First-principles data

Q: What does PBE give for the t-Te(0001) surface (film thickness 8.0 Å)?
A: The γ_surf is 0.55 J/m^2.